First-principles data

[r2SCAN] Pd-Zn compound Pd₃Zn₂ [P4/mmm, #123] (remark: metallic, and in good metals electrons carry most of the heat): B/G ratio = 2.94, longitudinal sound velocity = 4.75 km/s, transverse sound velocity = 2.30 km/s, average sound velocity = 2.58 km/s, Debye temp. = 318 K, κ_min = 0.89 W/(m·K)
[r2SCAN+rVV10] Ag₂S₂SnTe [Cmc2₁, #36]: B/G ratio = 4.46, longitudinal sound velocity = 3.49 km/s, transverse sound velocity = 1.45 km/s, average sound velocity = 1.64 km/s, Debye temp. = 163 K, κ_min = 0.40 W/(m·K)
[r2SCAN+U] BiMnO₅P [P2₁/c, #14]: B/G ratio = 1.98, longitudinal sound velocity = 4.81 km/s, transverse sound velocity = 2.64 km/s, average sound velocity = 2.94 km/s, Debye temp. = 368 K, κ_min = 0.99 W/(m·K)
[r2SCAN] Ag-Ga-Sn compound Ag₁₂GaSn₃ [P4/mmm, #123] (remark: metallic, and in good metals electrons carry most of the heat): B/G ratio = 4.24, longitudinal sound velocity = 3.49 km/s, transverse sound velocity = 1.48 km/s, average sound velocity = 1.67 km/s, Debye temp. = 189 K, κ_min = 0.52 W/(m·K)
[r2SCAN] Na₆WP₄ (sodium tungsten phosphide) [P6₃mc, #186]: B/G ratio = 1.90, longitudinal sound velocity = 4.35 km/s, transverse sound velocity = 2.42 km/s, average sound velocity = 2.69 km/s, Debye temp. = 280 K, κ_min = 0.62 W/(m·K)
[r2SCAN] Sr₂Rh₃Ge (strontium rhodium germanide) [R-3m, #166] (remark: metallic, and in good metals electrons carry most of the heat): B/G ratio = 2.43, longitudinal sound velocity = 4.55 km/s, transverse sound velocity = 2.35 km/s, average sound velocity = 2.63 km/s, Debye temp. = 293 K, κ_min = 0.72 W/(m·K)
[r2SCAN] ordered BaMg₀.₈Zn₀.₂ [P4/mmm, #123] (remark: metallic, and in good metals electrons carry most of the heat): B/G ratio = 1.47, longitudinal sound velocity = 3.09 km/s, transverse sound velocity = 1.85 km/s, average sound velocity = 2.05 km/s, Debye temp. = 178 K, κ_min = 0.32 W/(m·K)
[r2SCAN] La-Pt-Au compound La₂PtAu [P2₁/m, #11] (remark: metallic, and in good metals electrons carry most of the heat): B/G ratio = 4.25, longitudinal sound velocity = 3.12 km/s, transverse sound velocity = 1.32 km/s, average sound velocity = 1.49 km/s, Debye temp. = 149 K, κ_min = 0.36 W/(m·K)
[r2SCAN+U] Ba₄CoNbO₈ (barium cobalt niobium oxide) [Cmmm, #65]: B/G ratio = 2.06, longitudinal sound velocity = 5.17 km/s, transverse sound velocity = 2.81 km/s, average sound velocity = 3.13 km/s, Debye temp. = 372 K, κ_min = 0.95 W/(m·K)
[r2SCAN] LaVSe₃ (lanthanum vanadium selenide) [Pnma, #62]: B/G ratio = 1.72, longitudinal sound velocity = 4.66 km/s, transverse sound velocity = 2.66 km/s, average sound velocity = 2.96 km/s, Debye temp. = 311 K, κ_min = 0.69 W/(m·K)
[r2SCAN] Sr4Zn2GaSi5 [P-6m2] (remark: metallic, and in good metals electrons carry most of the heat): B/G ratio = 1.44, longitudinal sound velocity = 5.12 km/s, transverse sound velocity = 3.08 km/s, average sound velocity = 3.40 km/s, Debye temp. = 353 K, κ_min = 0.76 W/(m·K)
[r2SCAN+U+rVV10] NiMn₅O₁₂ (nickel manganese oxide) [C2/m, #12]: B/G ratio = 1.49, longitudinal sound velocity = 5.66 km/s, transverse sound velocity = 3.37 km/s, average sound velocity = 3.73 km/s, Debye temp. = 510 K, κ_min = 1.5 W/(m·K)
[r2SCAN] Mg-In-Al compound Mg₆In₂Al [P-62m, #189] (remark: metallic, and in good metals electrons carry most of the heat): B/G ratio = 2.31, longitudinal sound velocity = 4.71 km/s, transverse sound velocity = 2.47 km/s, average sound velocity = 2.76 km/s, Debye temp. = 294 K, κ_min = 0.69 W/(m·K)
[r2SCAN] La₅Ru₁₉P₁₂ (lanthanum ruthenium phosphide) [P-62m, #189] (remark: metallic, and in good metals electrons carry most of the heat): B/G ratio = 2.28, longitudinal sound velocity = 6.06 km/s, transverse sound velocity = 3.19 km/s, average sound velocity = 3.57 km/s, Debye temp. = 426 K, κ_min = 1.1 W/(m·K)
[r2SCAN+U+rVV10] MnSO₃·3H₂O [P2₁2₁2₁, #19]: B/G ratio = 2.22, longitudinal sound velocity = 5.57 km/s, transverse sound velocity = 2.95 km/s, average sound velocity = 3.30 km/s, Debye temp. = 471 K, κ_min = 1.5 W/(m·K)
[r2SCAN] GaLaO₈P₂ [P-3, #147]: B/G ratio = 1.28, longitudinal sound velocity = 5.72 km/s, transverse sound velocity = 3.54 km/s, average sound velocity = 3.90 km/s, Debye temp. = 510 K, κ_min = 1.4 W/(m·K)
[r2SCAN] Sc-Mn-Rh compound Sc₂MnRh₃ [P-3m1, #164] (remark: metallic, and in good metals electrons carry most of the heat): B/G ratio = 2.21, longitudinal sound velocity = 5.60 km/s, transverse sound velocity = 2.98 km/s, average sound velocity = 3.33 km/s, Debye temp. = 396 K, κ_min = 1.0 W/(m·K)
[r2SCAN] LaYRh₄Si₄ (lanthanum yttrium rhodium silicide) [P4/mmm, #123] (remark: metallic, and in good metals electrons carry most of the heat): B/G ratio = 1.62, longitudinal sound velocity = 5.92 km/s, transverse sound velocity = 3.45 km/s, average sound velocity = 3.82 km/s, Debye temp. = 443 K, κ_min = 1.1 W/(m·K)
[r2SCAN] Y₂ZnO₄ (yttrium zinc oxide) [C2/m, #12]: B/G ratio = 2.18, longitudinal sound velocity = 6.35 km/s, transverse sound velocity = 3.39 km/s, average sound velocity = 3.78 km/s, Debye temp. = 467 K, κ_min = 1.3 W/(m·K)
[r2SCAN] Co2ZnSi [Fm-3m] (remark: metallic, and in good metals electrons carry most of the heat): B/G ratio = 2.12, longitudinal sound velocity = 6.56 km/s, transverse sound velocity = 3.53 km/s, average sound velocity = 3.94 km/s, Debye temp. = 530 K, κ_min = 1.5 W/(m·K)
[r2SCAN] Nb5Ru [Cmmm] (remark: metallic, and in good metals electrons carry most of the heat): B/G ratio = 2.73, longitudinal sound velocity = 5.74 km/s, transverse sound velocity = 2.85 km/s, average sound velocity = 3.19 km/s, Debye temp. = 369 K, κ_min = 0.96 W/(m·K)
[r2SCAN] Hf-Cu-In compound HfCu₈In₃ [R3m, #160] (remark: metallic, and in good metals electrons carry most of the heat): B/G ratio = 2.28, longitudinal sound velocity = 4.60 km/s, transverse sound velocity = 2.42 km/s, average sound velocity = 2.71 km/s, Debye temp. = 330 K, κ_min = 0.88 W/(m·K)
[r2SCAN] Sc4AuGa12 [Im-3m] (remark: metallic, and in good metals electrons carry most of the heat): B/G ratio = 2.02, longitudinal sound velocity = 4.68 km/s, transverse sound velocity = 2.56 km/s, average sound velocity = 2.85 km/s, Debye temp. = 328 K, κ_min = 0.81 W/(m·K)
[r2SCAN] Mg-Zn-Ga compound Mg₂Zn₄Ga₃ [P-1, #2] (remark: metallic, and in good metals electrons carry most of the heat): B/G ratio = 4.22, longitudinal sound velocity = 3.97 km/s, transverse sound velocity = 1.69 km/s, average sound velocity = 1.91 km/s, Debye temp. = 221 K, κ_min = 0.62 W/(m·K)